DFT results

Al2SiO5 (space group P-1), temperature: 600
functional: Boltzmann equation in PET-MAD, on a structure that the potential relaxed and DFT didn't
fractional contribution of the wave-like channel to κph at T = 600 K from the BTE using a machine-learning potential (MLP): 14.50 %
four-phonon scattering rate normalized to the total rate for heat-carrying phonons at 600 K (BTE with MLP force constants): 4.1 %
cutoff MFP giving half of the total lattice thermal conductivity at 600 K by the BTE with a machine-learned force field: 23.3 nm
phonon thermal conductivity along a at 600 K from the BTE with MLIP force constants: 9.10 W/(m K)
lattice contribution to the thermal conductivity along b at 600 K (Boltzmann transport, ML interatomic potential): 10.24 W/(m K)
lattice thermal conductivity along the c axis at 600 K (BTE, MLIP): 10.20 W/(m K)